According to PBEsol ΔSCF on r2SCAN+rVV10 geometries, a surface Ti atom (bonded to 5 N, and to O of the adsorbate; 0.1 Å below the adsorbate-free surface's top heavy atom; one of 2 alike) beside the adsorbed product of the step Ru(dmbd)(CO)3 → Ru(dmbd)(CO)2* + CO* (dmbd = 2,3-dimethylbutadiene) on clean TiN(100) surface (areal coverage of 0.86 per square nanometer) (remark: its lab check passed, but had no case like this; the product may have lower forms) has a core-level Ti 2p3/2 binding-energy shift (relative to the substrate's own line) of 0.16 eV. According to RPBE ΔSCF on r2SCAN+rVV10 geometries, a surface Ti atom (bonded to 8 Si, and to N of the adsorbate; 0.1 Å below the adsorbate-free surface's top heavy atom) beside reacted NO (split into N (on Si and Ti) and O (on Si and Ti)) on clean C54-TiSi₂(001) (areal coverage of 0.64 per square nanometer) (remark: its lab check passed, but had no case like this; the thin slab distorts; the surface is metastable, as it has a lower form; other products may be lower) has a core-level Ti 2p3/2 binding-energy shift (relative to the substrate's own line) of 0.41 eV. According to r2SCAN ΔSCF on r2SCAN+rVV10 geometries, a surface Ti atom (bonded to 5 O, and to N of the adsorbate; 1.5 Å below the adsorbate-free surface's top heavy atom) beside the adsorbed product of the step O-H* + O-Ti(NMe2)3* → (O)2Ti(NMe2)2* + HNMe2 (earlier: Ti(NMe2)4 binds at O-H and loses NMe2 as HNMe2) on surface-hydroxylated anatase TiO₂(001) (4.7 OH_t/nm²) (areal coverage of 0.78 per square nanometer) (remark: its lab check passed, but had no case like this; the real surface's full reconstruction is left out; the product may have lower forms; less sure, as electrons probably drifted into a level that the hole pulls down; less sure for a transition metal in a compound) has a core-level Ti 2p3/2 binding-energy shift (relative to the substrate's own line) of -0.43 eV and a final-state (screening) part of the Ti 2p3/2 shift (relative to the substrate's own line) of -0.06 eV.